compound	symmetry	system	functional	result	lab value
HgCd3S3Te	R3m	-	HSE06	theoretical E$_g$^dir 0.218 eV	-
Ga$_3$In$_2$Bi$_5$	I$\bar{4}$m2	-	r2SCAN+SOC	electronic density of states near the Fermi level (within about 0.2 eV) 0.121 states/eV per atom	-
LaCuO$_2$	P6$_3$/mmc	-	SevenNet-0 (machine-learned potential)	B$_0$ 97 GPa	LaCuO2 (delafossite, rhombohedral, R-3m): bulk modulus 154 GPa (powder, high-pressure XRD)
BaSiO$_3$ (barium metasilicate)	R$\bar{3}$m	(11$\bar{2}$0)-plane biaxial strain: -1.2%	r2SCAN	strain energy E$_s$ 3.913 meV atom⁻¹; avg. in-plane stress (+ = tension) -4.508 GPa	-
Rb$_4$KH$_5$	R$\bar{3}$m	using the Cs$_4$KH$_5$ cell parameters	r2SCAN	nearest-neighbor distance averaged over all atoms 3.109 Å; average distance from the Rb site to its 6 nearest neighbors 3.135 Å	-
RbYIn2Cl6	R3	-	PBEsol	θ$_D$ from the mean sound velocity 101.5 K	-
FeCo$_2$Ga$_4$	I4/mmm	-	HSE06	theoretical electronic band gap 0.00 eV	-
Tl$_2$MnCl$_5$Br	I4mm	-	r2SCAN	E$_{form}$ -1.21 eV atom⁻¹	-
Ca4PbTe5	I4/mmm	+3.6% shear strain between [100] and [001]	PBEsol	strain energy E$_s$ 2.075 meV atom⁻¹; τ 0.582 GPa	-
Zr$_3$Zn$_2$In	P4/mmm	-	r2SCAN+SOC	average volume per atom 19.5 Å^3/atom	-
LaZn$_2$P$_2$	I4/mmm	-	WC	theoretical electronic band gap 0.00 eV	-
MgYCu$_2$	Fm$\bar{3}$m	-	HISS	theoretical electronic band gap 0.00 eV	-